Calculated properties

Mn2CoAl in F-43m, Ge substituting for Mn (next to 4 Co and 4 Mn), 1 in 16 | DFT (r2SCAN) | net spin magnetisation per cell: 61 μ_B | largest atomic spin magnetic moment: 3.674 μ_B
Li2InAlSe4 in I-42m, No. 121, neutral V(In), 40-atom supercell | r2SCAN+D3(BJ) | net spin magnetisation per cell: 1 μ_B | largest atomic spin magnetic moment: 0.269 μ_B
MnPt3O8, neutral Pt vacancy in a sheet, 36-atom cell | EV93 (remark: not the ground state) | net spin magnetisation per cell: 7 μ_B | largest atomic spin magnetic moment: 2.901 μ_B
AgVF6 in R-3, No. 148, neutral Vac(Ag), 32-atom supercell | DFT (PBEsol) | net spin magnetisation per cell: 1 μ_B | largest atomic spin magnetic moment: 0.241 μ_B
CuAlSnSe4 in I-4, Bi substituting for Sn, 1 in 5 | DFT (PBEsol) | net spin magnetisation per cell: 0.957 μ_B | largest atomic spin magnetic moment: 0.085 μ_B
MnCu2Al Heusler alloy in Fm-3m, No. 225, Si(Al), 25% Si substitution | PBEsol+SOC | net spin magnetisation per cell: 14.12 μ_B | largest atomic spin magnetic moment: 3.446 μ_B | largest magnitude of the atomic orbital moment μL: 0.005 μ_B
InAl3PAs3 in P3m1, neutral Al vacancy (site 1 of 3), 32-atom cell | DFT (PBEsol) (remark: doubtful: the moment doesn't fit the electron count, so bands are partly filled on this k-mesh) | net spin magnetisation per cell: 1.113 μ_B | largest atomic spin magnetic moment: 0.226 μ_B
cinnabar-type mercuric selenide in P3221, No. 154, Mn(Hg), 1 in every 12 substituted | DFT (r2SCAN) | net spin magnetisation per cell: 5 μ_B | largest atomic spin magnetic moment: 4.441 μ_B